Task: estimate the r2SCAN result for AlB2-type CaGa2 (P6/mmm).
Answer: density ρ 4.353 g cm⁻³, mean nearest-neighbour distance 2.730 Å, lattice parameter a 4.244 Å, cell length c 4.391 Å and average Ca-site bond length (12 nearest neighbors) 3.290 Å
When CaGa2 (P6/mmm) is measured, a = 4.323, c = 4.323 Å (AlB2 type).

Q: What does PBEsol give for Cd$_4$GeSiO$_8$ (I$\bar{4}$)?
A: The density ρ is 5.756 g cm⁻³, the mean nearest-neighbour distance is 1.847 Å, the lattice parameter a is 7.584 Å, the cell length c is 6.804 Å and the average Cd-site bond length (4 nearest neighbors) is 2.197 Å.